When NH3 adsorbed on α-cristobalite SiO2(101) with 4.9 OCH3 per nm² (coverage 0.61 per nm², intact) is calculated with RPA+rSE@PBEsol//r²SCAN+rVV10 (remark: not checked against measurements; distant slab atoms move, so it may depend on the cell's size; at best metastable, as a reacted form is lower in r2SCAN+rVV10), the ΔE_ads (negative means binding) is -0.29 eV.